compound  system  functional  remark  average Born effective charge of Pb along the a axis [e]  mean Born effective charge Z*_bb of Pb [e]  mean Born effective charge Z*_cc of Pb [e]  average Born effective charge of Ca along the a axis [e]  mean Born effective charge Z*_bb of Ca [e]  mean Born effective charge Z*_cc of Ca [e]
Pb-substituted perovskite CaTiO3 (6 Pb on Ca sites per 8 formula units)  Pmm2 structure, single quasi-random cell, no applied stress, pseudo-cubic axes a, b, c from shortest to longest  PBEsol on r²SCAN+rVV10 geometries  not checked against measurements; functionals give different forms of the perovskite cell  3.49  3.72  3.37  2.80  2.51  2.79